DFT results

[GFN1-xTB (tight binding)] Al4SbAs3 [I-42m]: volume per atom = 22.6 Å^3/atom
[PBEsol] wurtzite MgSe [P63mc]: volume per atom = 26.1 Å^3/atom
[PBEsol] Hf3Be [No. 194]: volume per atom = 18.2 Å^3/atom
[PBEsol] AgCNi3 [No. 221]: volume per atom = 10.8 Å^3/atom